Crystal	Symmetry	System	Functional	Remark	Result	observed
GaAlN2	P-6m2, no. 187	-	r²SCAN	-	computed band-gap energy 2.4 eV	-
W3MoTe8	Pm	at 8 GPa	GGA-PBEsol	-	near-Fermi-level density of states (DOS, window half-width ≈ 0.4 eV) 0.308 states/eV per atom	-
Hg5S4Se	R3m, no. 160	-	Stillinger-Weber (force field)	-	G_VRH 22.97 GPa; polycrystalline Young's modulus (Hill) 61.64 GPa; C11 97.44 GPa; C12 51.05 GPa; C13 46.14 GPa; C33 101.7 GPa	-
YGaN2	P3m1, no. 156	-	DFT-LDA	doubtful: it includes the strain energy of another functional's geometry	formation energy from the elements -1.1 eV/atom	-
Mg4Zn3O7	C2/m, no. 12	C2/m-type order, 52% pairs of dissimilar atoms	MACE-MPA-0 (machine-learned potential)	-	formation energy from the elements -2.2 eV/atom	-
ReCoP	Pnma, no. 62	sheared by +3.38% between the [010] and [100] axes	GGA-PBEsol	-	near-Fermi-level density of states (DOS, window half-width ≈ 0.4 eV) 0.803 states/eV per atom	-
Zr2CN	P4/mmm, no. 123	constrained to the Nb2CN lattice	PET-OMAD-S (machine-learned potential)	-	lowest zone-centre optic mode frequency (negative when imaginary) 244.5 cm⁻¹	-
alpha-aluminum oxide	R-3c, no. 167	15 GPa	HSE06@PBE	-	computed band-gap energy 8.7 eV	Al2O3 (sapphire, R-3c) at ambient pressure: band gap 9.0 eV
indium monotelluride	C2/m, no. 12	(001) plane strained biaxially by -1.5%	PBE+D3(BJ)	-	lowest zone-centre optic mode frequency (negative when imaginary) 46.00 cm⁻¹	-
MgGaAlSe4	I-4, no. 82	-	r²SCAN	-	V/N 26 A^3/atom	-
V3RuCN3	P3m1, no. 156	-	r2SCAN+rVV10	-	formation energy from the elements -0.8 eV/atom	-
Lu2In3Sn3	Pmm2, no. 25	-	PET-OMAD-S (machine-learned potential)	without LO-TO splitting	ω_max(Γ) 137 cm⁻¹	-